According to HSE06 hybrid DFT, BaPd2Te4 in P21/m has an average Te-site bond length (first coordination sphere) of 2.645 Å.

At the r2SCAN meta-GGA level, Bi2Te3 in P21/m shows an average Te-site bond length (first coordination sphere) of 3.173 Å.

According to HSE06+D3, C10H4Cl2N4Te4 in P21/c, No. 14 has an average Te-site bond length (first coordination sphere) of 2.097 Å.

According to r2SCAN+D3(BJ), C2H4N2Te2 in P21/c, No. 14 has an average Te-site bond length (first coordination sphere) of 2.018 Å.

According to r2SCAN+D3(BJ), C18H8N4Te2 in C2/m has an average Te-site bond length (first coordination sphere) of 2.119 Å.

At the rVV10 level, C6H12N2Te4Sn in C2/c, No. 15 shows an average Te-site bond length (first coordination sphere) of 2.136 Å.

According to HSE06+D3, Nb2Te9 in C2/c has an average Te-site bond length (first coordination sphere) of 2.780 Å.

According to HSE06 hybrid DFT, ZnMgPb2Te4 in Pm, No. 6 has an average Te-site bond length (first coordination sphere) of 2.853 Å.

At the r2SCAN+D3(BJ) level, Sb2AsTe2 in C2/m, No. 12 shows an average Te-site bond length (first coordination sphere) of 2.925 Å.

According to DFT (PBEsol), Cr7Te8 in C2/m, No. 12 has an average Te-site bond length (first coordination sphere) of 2.748 Å.

According to HSE06 hybrid DFT, Ag2MgSiTeSe3 in Cm, No. 8 has an average Te-site bond length (first coordination sphere) of 2.508 Å.

According to HSE06+D3, C4H7N3Te2 in P21/c, No. 14 has an average Te-site bond length (first coordination sphere) of 2.049 Å.

At the r2SCAN+D3(BJ) level, C12H8AgN5Te3 in C2, No. 5 shows an average Te-site bond length (first coordination sphere) of 2.051 Å.

According to r2SCAN+D3(BJ), ZrNbSn2Te8 in Pm has an average Te-site bond length (first coordination sphere) of 2.911 Å.

At the HSE06 hybrid DFT level, CdSbTe2Cl in C2/m, No. 12 shows an average Te-site bond length (first coordination sphere) of 3.029 Å.